DFT results

Crystal	Space group	Case	Theory	Remark	Result
hafnium titanium vanadium nitride Hf3TiVN5	Imm2	uniaxially strained by +2% along [010]	PBE	doubtful	D(E) averaged from about 0.2 eV below to about 0.2 eV above EF 0.560 states/eV per atom; E(ε) − E(0) 6.290 meV/atom; uniaxial stress (+ tensile, − compressive) 9.038 GPa
InGa2AlS6	R3	-	WC	-	direction-averaged hole mass mh (harmonic mean) 0.599 m₀
KNa2Mn2F7	I4/mmm	-	PBE+U	-	cell length a 4.231 angstrom; lattice parameter c 20.39 angstrom
Li3SI	R3	-	r²SCAN+D4	without LO-TO splitting	highest optical phonon frequency at Γ 483 1/cm